First-principles data

compound; case; theory; remark; result
adsorbed CHC on the (10-15) surface of ruthenium; 1.35 nm² cell; r2SCAN+rVV10//rev-vdW-DF2; "at best metastable in rev-vdW-DF2; a forced packing, past saturation"; mean energy of formation per adsorbate from CH4(g) and H2(g) at 11.8 per nm² 2.98 eV
layer of adsorbed SiH3 on Si-terminated TiSi(210) (lattice parameters b < c < a); 0.97 nm² cell; r2SCAN+rVV10//rev-vdW-DF2; "not checked against measurements; at best metastable in rev-vdW-DF2"; mean energy of formation per adsorbate from SiH4(g) and H2(g) at 7.2 per nm² -0.61 eV
(CH3)3CN adlayer on Si-terminated Mo3Si(110); 2.03 nm² cell; rev-vdW-DF2; not checked against measurements; "integral formation energy per adsorbate at 3.4 nm⁻² coverage, vs. CH4(g), NH3(g) and H2(g) 2.16 eV; integral formation energy per adsorbate at 3.9 nm⁻² coverage, vs. CH4(g), NH3(g) and H2(g) 2.41 eV"
adsorbed CN on the (110) surface of molybdenum; 1.12 nm² cell; r2SCAN+rVV10//rev-vdW-DF2; -; "integral formation energy per adsorbate at 0.9 nm⁻² coverage, vs. CH4(g), NH3(g) and H2(g) 0.56 eV; integral formation energy per adsorbate at 1.8 nm⁻² coverage, vs. CH4(g), NH3(g) and H2(g) 0.47 eV; integral formation energy per adsorbate at 2.7 nm⁻² coverage, vs. CH4(g), NH3(g) and H2(g) 0.55 eV; integral formation energy per adsorbate at 3.6 nm⁻² coverage, vs. CH4(g), NH3(g) and H2(g) 0.57 eV; integral formation energy per adsorbate at 4.5 nm⁻² coverage, vs. CH4(g), NH3(g) and H2(g) 0.67 eV; integral formation energy per adsorbate at 5.3 nm⁻² coverage, vs. CH4(g), NH3(g) and H2(g) 0.76 eV"
Cl adatom layer on the NiSi (010) facet with mixed nickel/silicon termination (axis convention b < a < c); 1.16 nm² cell; RPBE//rev-vdW-DF2; "not checked against measurements; the surface itself rearranges; at best metastable in rev-vdW-DF2"; average formation energy per adsorbate at a coverage of 12.1 nm⁻², relative to gas-phase Cl2 -0.85 eV
an adlayer of N(CH3)2 on Al/Co-terminated CoAl(110); 0.91 nm² cell; rev-vdW-DF2; not checked against measurements; "integral formation energy per adsorbate at 1.1 nm⁻² coverage, vs. CH4(g), NH3(g) and H2(g) 1.20 eV; integral formation energy per adsorbate at 2.2 nm⁻² coverage, vs. CH4(g), NH3(g) and H2(g) 1.17 eV; integral formation energy per adsorbate at 3.3 nm⁻² coverage, vs. CH4(g), NH3(g) and H2(g) 1.24 eV; integral formation energy per adsorbate at 4.4 nm⁻² coverage, vs. CH4(g), NH3(g) and H2(g) 1.24 eV"
H/C54-TiSi2(131) (atomic adlayer, Si/Ti-terminated surface, a < b < c); 1.11 nm² cell; optB88-vdW//rev-vdW-DF2; not checked against measurements; "average formation energy per adsorbate at a coverage of 0.9 nm⁻², relative to gas-phase H2 -0.22 eV; average formation energy per adsorbate at a coverage of 2.7 nm⁻², relative to gas-phase H2 -0.20 eV; average formation energy per adsorbate at a coverage of 5.4 nm⁻², relative to gas-phase H2 -0.17 eV; average formation energy per adsorbate at a coverage of 8.1 nm⁻², relative to gas-phase H2 -0.17 eV; average formation energy per adsorbate at a coverage of 10.9 nm⁻², relative to gas-phase H2 -0.18 eV; average formation energy per adsorbate at a coverage of 13.6 nm⁻², relative to gas-phase H2 -0.17 eV"
an adlayer of Al(CH3) on Ir(211); 1.09 nm² cell; rev-vdW-DF2; not checked against measurements; "average formation energy per adsorbate at a coverage of 9.1 nm⁻², relative to bulk Al and gas-phase CH4 and H2 -1.64 eV; average formation energy per adsorbate at a coverage of 11.0 nm⁻², relative to bulk Al and gas-phase CH4 and H2 -1.32 eV"
CH2CHCH2 adlayer on Si-terminated CoSi2(111); 1.12 nm² cell; optB88-vdW//rev-vdW-DF2; not checked against measurements; "mean energy of formation per adsorbate from CH4(g) and H2(g) at 0.9 per nm² 2.53 eV; mean energy of formation per adsorbate from CH4(g) and H2(g) at 1.8 per nm² 2.56 eV; mean energy of formation per adsorbate from CH4(g) and H2(g) at 2.7 per nm² 2.61 eV; mean energy of formation per adsorbate from CH4(g) and H2(g) at 3.6 per nm² 2.66 eV"
adsorbed CH on the (111) surface of nickel; 0.85 nm² cell; rev-vdW-DF2; not checked against measurements; "mean energy of formation per adsorbate from CH4(g) and H2(g) at 1.2 per nm² 1.00 eV; mean energy of formation per adsorbate from CH4(g) and H2(g) at 4.7 per nm² 0.98 eV; mean energy of formation per adsorbate from CH4(g) and H2(g) at 7.1 per nm² 1.05 eV; mean energy of formation per adsorbate from CH4(g) and H2(g) at 9.4 per nm² 1.12 eV; mean energy of formation per adsorbate from CH4(g) and H2(g) at 10.6 per nm² 1.22 eV; mean energy of formation per adsorbate from CH4(g) and H2(g) at 11.8 per nm² 1.31 eV"
an adlayer of atomic I on Al-terminated θ-CuAl2(001); 1.46 nm² cell; optB88-vdW//rev-vdW-DF2; not checked against measurements; "average formation energy per adsorbate at a coverage of 6.2 nm⁻², relative to gas-phase I2 -1.69 eV; average formation energy per adsorbate at a coverage of 6.8 nm⁻², relative to gas-phase I2 -1.55 eV"
an adlayer of OH on Rh(111); 1.01 nm² cell; optB88-vdW//rev-vdW-DF2; -; "mean energy of formation per adsorbate from H2O(g) and H2(g) at 1.0 per nm² -0.04 eV; mean energy of formation per adsorbate from H2O(g) and H2(g) at 4.0 per nm² -0.11 eV; mean energy of formation per adsorbate from H2O(g) and H2(g) at 7.9 per nm² -0.13 eV; mean energy of formation per adsorbate from H2O(g) and H2(g) at 11.9 per nm² -0.01 eV; mean energy of formation per adsorbate from H2O(g) and H2(g) at 13.9 per nm² 0.09 eV; mean energy of formation per adsorbate from H2O(g) and H2(g) at 15.9 per nm² 0.14 eV"